crystal  space group  system  method  remark  result
short-circuited capacitor of tetragonal P4mm PbTiO3(001) with Ru-terminated RuAl(001) electrodes  -  PbO-terminated film of 17 cation planes, RuAl electrodes (CsCl structure) coherently strained to the film, sharp interfaces, monodomain  RPBE on r²SCAN+rVV10 geometries  the same calculation in r2SCAN+rVV10 missed its lab check; the electrode is strained by up to 8.0%; includes any change in the interface's bonding  electron barrier change ΔΦn upon polarization switching (away from the electrode minus toward it) -0.12 eV
hydroxylated β-Ga2O3(010) with a terminal-OH coverage of 5.8 per nm² and a bridging-OH coverage of 5.8 per nm²  -  reaction O-GaMe2* + O3 → O-GaMe(OOOMe)* (oxidant's insertion; following O-H* + GaMe3 → O-GaMe2* + CH4; the grafted Ga is bonded to one O and one OH of the surface), 1.37 nm² surface cell  HSE06-D3(BJ)//r²SCAN+rVV10  not checked against measurements  energy of the product relative to the separated reactants -3.42 eV
molybdenum  Im-3m  (3 2 -1) surface plane, unreconstructed (110) vicinal  DFT (PBEsol)  not checked against measurements  E_vac − EF 4.29 eV
amorphous In-Ga oxide (In:Ga = 1:1)  -  metal with a share of the trapped electrons at an O vacancy holding one H (charge -1; with two electrons trapped on metals)  HSE06 ΔSCF on r²SCAN geometries  not checked against measurements; a learned potential made the glass; some sites may ionize in a larger cell; most sites are probably less stable than at charge +1  1-standard-deviation spread of the Ga 2p XPS chemical shift over the 4 sites at which that atom is gallium 0.06 eV; 1-standard-deviation spread of the In 3d XPS chemical shift over the 13 sites at which that atom is indium 0.36 eV
tetragonal (P4mm) BaTiO3(001) sandwiched between short-circuited V(001) electrodes  -  16 cation planes thick, ending in TiO2 below and BaO above, bcc V strained to fit the film, abrupt single-domain model, polarized away from the top interface, reached by spontaneous reversal from the opposite polarity, planes counted from the interface that the polarization points away from  r²SCAN+rVV10  not checked against measurements; the electrode is strained by up to 5.9%  electronic density of states D(EF) in cation layer 13 0.0033 per eV per cation; electronic density of states D(EF) in cation layer 14 0.23 per eV per cation; electronic density of states D(EF) in cation layer 15 0.0080 per eV per cation; electronic density of states D(EF) in cation layer 16 0.85 per eV per cation
cubic indium arsenide  F-43m  Al interstitial  DD-RSH-CAM  a lower state may be missing; spin-orbit coupling matters here, and is left out; a less sure level; this method missed its lab check  (+2/+3) thermodynamic transition level above the valence band edge 0.47 eV; (+2/+3) thermodynamic transition level below the conduction band edge 0.06 eV
a-SiO2 (4.1 OH/nm²)  -  bis(ethylcyclopentadienyl)ruthenium adsorbed on a full inhibitor layer of 2,2,6,6-tetramethyl-3,5-heptanedione (enol) (bound by Hthd + OH* → C11H19O2* + H2O; 1.4 per nm²), 1.45 nm² slab cell, gas phase at 10 Pa  transition-state theory on optB88-vdW//r²SCAN+rVV10  not checked against measurements; one patch of a glass that a learned potential made; the reference layer relaxed to a lower form; the slab has a lower form; with estimated vibrations  log10 of the equilibrium fractional coverage of the molecular (non-dissociated) precursor state at 250 °C, ignoring its reactions -3.7
amorphous gallium-zinc oxide (5:1 Ga:Zn)  -  O atom (bonded to 3 Ga; 2.95 Å from the defect) at interstitial H (charge -1; as a hydroxyl; nearest metals Ga at 2.5 Å, Ga at 2.6 Å, Ga at 2.6 Å, Ga at 2.7 Å and Ga at 2.8 Å)  LAK on r²SCAN geometries  such values missed their lab check; a learned potential made the glass; metals trap two of the electrons, and in HSE06 such forms are almost never as stable as charge +1  C_Q (e²qQ/h) of ¹⁷O 5.13 MHz
gaseous GeI2  -  name: diiodogermylene  binary-encounter-Bethe (BEB) theory on Hartree-Fock orbitals with an ωB97M-V threshold  not checked against measurements  maximum total electron ionization cross section σ_max 14.4 Å²; peak position of the electron-impact ionization cross section 52 eV
interstitial H near the interface of amorphous Al2O3 on amorphous InGa3Zn2O8  -  0.6 Å into the amorphous InGa3Zn2O8 from interface 1, bonded to 1 O at charge +1, bonded to 1 Zn at charge -1  HISS  one site in one model; its depth differs with its charge; the same calculation in HSE06 missed its lab check  effective correlation energy U_eff at charge state 0 -4.03 eV
gaseous RuOF2  -  name: difluorooxoruthenium  binary-encounter-Bethe (BEB) theory on Hartree-Fock orbitals with an ωB97M-V threshold  not checked against measurements; Hartree-Fock's electronic state may differ from DFT's  Maxwell-averaged electron ionisation rate coefficient ⟨σv⟩ at Te = 2 eV 4.8e-17 m³/s; Maxwell-averaged electron ionisation rate coefficient ⟨σv⟩ at Te = 3 eV 5.2e-16 m³/s; Maxwell-averaged electron ionisation rate coefficient ⟨σv⟩ at Te = 5 eV 4.6e-15 m³/s; Maxwell-averaged electron ionisation rate coefficient ⟨σv⟩ at Te = 10 eV 3.2e-14 m³/s
4H-SiC(000-1) slab with the remaining surface sites capped by H atoms  -  reaction H(g) + CH3* → CH4(g) (abstraction by a radical) at a surface C atom, next to one H-capped C atom, supercell area 0.98 nm²  HSE06-D3(BJ)//r²SCAN+rVV10  its k-points omit Γ, so the gap may be too wide  post-reaction slab LUMO (vs. vacuum, any volatile product removed) -2.71 eV
isolated neutral Rb–Ir atom pair  -  putative electronic ground state  scalar-relativistic r²SCAN  -  highest occupied orbital eigenvalue εH at 2.4 Å -3.97 eV
I atom loss from gaseous IrI(CO)2 to form Ir(CO)2  -  -  CCSD(T)//ωB97X-D3(BJ)  not checked against measurements; includes a large, rough spin-orbit shift  bond dissociation energy D_0 2.82 eV
aqueous cleavage of the Ti-O bond of Ti(OH)3-OSi(OH)3 (a cluster model of a silicate of Ti) by acid hydrolysis with H3O⁺  -  3 extra explicit H2O, [etchant] = 1 M, hydrolysis pathway  r²SCAN-D4/SMD//B3LYP-D4  this method missed its lab check; the change with temperature is unreliable; the metal has fewer neighbors than in many solids, so may react far more easily than its film; the metal may hold too few waters; ωB97M-V's barriers on metals are below measured ones; forms with a further bridge, which can be much lower, were left out  lg(k/s⁻¹) per bond from Eyring theory at 80 °C and c(etchant) = 1 mol/L 6.6; lg(k/s⁻¹) per bond from Eyring theory at 160 °C and c(etchant) = 1 mol/L 5.7
the gas-phase reaction HfCl3(NEtMe) → HfCl2(NEtMe) + Cl  -  -  CCSD(T)//PBE0-D3(BJ)  not checked against measurements  bond dissociation energy at 298 K (as an enthalpy) 511.8 kJ/mol
clean C54 TiSi2(001) surface  -  N atom (bonded to N, and to Si and 2 Ti of the surface; one of 2 alike) of intact adsorbed N2, coverage = 0.64/nm2  r²SCAN on r²SCAN+rVV10 geometries  the thin slab distorts; the surface is metastable, as it has a lower form; a bond of the surface opens  Bader charge on N in the ground state -1.28 e; Bader charge on N in the core-hole state, including the charge of the hole -1.14 e; change in adsorbate Bader electron population from the ground state to the core-hole state (overestimates electron transfer) 0.71
cubic STO  Pm-3m  Cl interstitial  DD-RSH-CAM  a lower state may be missing; the guest may have taken a host atom's site; this method missed its lab check  (−1/+1) thermodynamic transition level above the valence band edge 2.59 eV; (−1/+1) thermodynamic transition level below the conduction band edge 1.68 eV
gas-phase oxidative addition Rh(EtCp) + HCl → RhH(EtCp)Cl  -  -  collision theory for hard spheres 5 Å across  not checked against measurements; no saddle was found, and the real rate may be far lower; one step's saddle wasn't found in DFT; needs a change of spin, so may be far slower; may be far slower at low pressure  log10 of the upper-bound rate coefficient in cm³/(molecule·s) at the high-pressure limit (HPL) for the singlet route at 100 °C -9.4; log10 of the upper-bound rate coefficient in cm³/(molecule·s) at the high-pressure limit (HPL) for the singlet route at 200 °C -9.3; log10 of the upper-bound rate coefficient in cm³/(molecule·s) at the high-pressure limit (HPL) for the singlet route at 300 °C -9.3; log10 of the upper-bound rate coefficient in cm³/(molecule·s) at the high-pressure limit (HPL) for the singlet route at 400 °C -9.3
CoSi2 thermal ALD (Co(acac)3/purge/SiH3Cl/purge) on the Si-terminated (111) surface of CoSi2  -  doses: 10 Pa for 2 s then 100 Pa for 10 s, with 5 s purges, acac: acetylacetonate  a mean-field microkinetic model on rev-vdW-DF2 (worse than guessing on published processes)  this model missed its lab check; growth from the precursor alone may be false; the model has no sink for the precursor's carbon, so any that stays limits growth; no growth of CoSi2, with solid C favoured; that may be false, as this functional puts deposition too far uphill; not yet steady  net Co growth per cycle at 300 °C 0.00 atoms/nm²; net Si growth per cycle at 300 °C 0.00 atoms/nm²
reaction Al(C2H5)3* → Al(C2H5)2* + C2H5* on Al-terminated θ-CuAl2(001) precovered with 15.7 Al per nm²  -  surface cell area 1.46 nm²  harmonic transition-state theory on optB88-vdW//rev-vdW-DF2  the same calculation in rev-vdW-DF2 missed its lab check on clean surfaces' barriers; the surface itself rearranges; no saddle, as the path falls straight to the products; may be too fast, as any rise to the separated fragments isn't counted  log10 of the forward rate coefficient in s⁻¹ at 200 °C 11.7; log10 of the forward rate coefficient in s⁻¹ at 300 °C 11.9; log10 of the forward rate coefficient in s⁻¹ at 400 °C 12.0; common logarithm of the reaction probability per molecule striking the surface from the gas at 300 °C 0.0
reaction Ru(dmbd)(CO)2* → Ru(CO)2* + dmbd* on Ru(10-15)  -  dmbd: 2,3-dimethylbutadiene  RPBE//rev-vdW-DF2  a bond is so stretched that an adsorbate may be little more than its pieces  activation energy from the adsorbed reactant 0.39 eV
Y,Si-codoped polar orthorhombic (Pca2_1) ZrO2 with Y on 6.25% and Si on 3.12% of the cation sites and compensating vacancies on 1.56% of the O sites  -  relaxed lattice parameters and positions (zero stress), one Zr29Y2SiO63 SQS, no configurational averaging  DFT (PBEsol)  not checked against measurements  mean optical dielectric constant 5.35
gas-phase reaction Hf2F8 → 2 HfF4  -  -  RPBE//PBE0-D3(BJ)  not checked against measurements  ΔHd at 298 K (dissociation) 35.3 kJ/mol
β-Si3N4(0001) surface with 6.0 NH2 and 6.0 NH groups per nm²  -  etch step (*N)2(*NH)Si(NH2) + HF(g) → (*N)2(*NH)SiF + NH3(g) (HF replacing NH2, with a neighbouring group of the surface as the proton's relay), 1.50 nm² surface cell  RPBE//r²SCAN+rVV10  not checked against measurements  E_ads before reaction (negative = bound) -0.50 eV; energy of the separated products relative to the separated reactants -1.13 eV; energy of the adsorbed products relative to the separated reactants, before desorption -1.14 eV; energy change on desorption of the gaseous product 0.01 eV
dissociation of adsorbed SiHI2 into adsorbed SiHI and an adsorbed I atom on Si-terminated MnP-type RhSi(011) (axes b < a < c)  -  -  r²SCAN+rVV10//rev-vdW-DF2  not checked against measurements  reaction energy for separately adsorbed reactants and products -0.26 eV
free-standing Hf0.5Zr0.5O2 slab (parent phase: polar orthorhombic Pca21, orientation: (011), cation layers: 8)  -  2 H2O adsorbed for every 37 Å² of each face, alternately stacked Hf and Zr planes, polar direction parallel to c  PBEsol on r²SCAN+rVV10 geometries  not checked against measurements; it may have no barrier to the lower form; sensitive to the arrangement of H; only metastable  electron potential energy in vacuum outside the positive polar surface minus that outside the negative one -1.96 eV
bare TiN(100)  -  reaction [C4H7O]* + Mo(NtBu)2(NMe2)2 → NMe2* + [C4H7O]Mo(NtBu)2(NMe2)* (Mo(NtBu)2(NMe2)2 = bis(tert-butylimido)bis(dimethylamido)molybdenum) at a full inhibitor layer of butanal (bound by butanal → C4H7O* + ½ H2; 5.6 per nm²), 1.78 nm² cell, gas at 10 Pa  transition-state theory on optB88-vdW//r²SCAN+rVV10  not checked against measurements; from a constrained structure, not a true saddle; its electronic state is in doubt; with estimated vibrations  log k (base 10, k in s⁻¹) for the surface reaction from the adsorbed state at 250 °C -49.7
amorphous 10:1:1 indium-gallium-zinc oxide  -  O atom (bonded to 2 In and 1 Ga; 3.64 Å from the defect) at an O vacancy holding one H (charge +1; as H on metal; the missing O was bonded to 4 In; nearest metals In at 2.0 Å, In at 2.3 Å, In at 2.6 Å, In at 2.7 Å and Ga at 3.4 Å)  r2SCAN meta-GGA  not checked against measurements; a learned potential made the glass; without the cell's charged background, about 0.2 eV higher per unit of positive charge; with the core hole its sign may differ  initial-state ΔBE(O 1s) vs. the O mean in the defect-free film -0.01 eV; initial-state ΔBE(O 1s) vs. the same atom without the defect 0.01 eV
gaseous Ta(NtBu)(OH)  -  name: (tert-butylimido)(hydroxo)tantalum  r²SCAN-D4//ωB97X-D3(BJ)  -  singlet–triplet splitting ΔEST (triplet minus singlet, no ZPE) 0.25 eV
the product complex of the gas-phase ligand exchange Al(C2H5)3 + BH3 → AlH(C2H5)2 + BH2CH2CH3  -  singlet  PW6B95-D3(BJ)//ωB97X-D3(BJ)  not checked against measurements  enthalpy relative to the separated reactants at 298 K -176.5 kJ/mol
layer of Al adatoms on the (111) surface of Cu  -  surface cell area 0.9 nm²  r²SCAN+rVV10//rev-vdW-DF2  not checked against measurements; lies above a mixture of thinner and denser layers in rev-vdW-DF2  mean energy of formation per adsorbate from Al(s) at 4.4 per nm² -0.08 eV; mean energy of formation per adsorbate from Al(s) at 6.7 per nm² -0.24 eV; mean energy of formation per adsorbate from Al(s) at 8.9 per nm² -0.27 eV; mean energy of formation per adsorbate from Al(s) at 11.1 per nm² -0.38 eV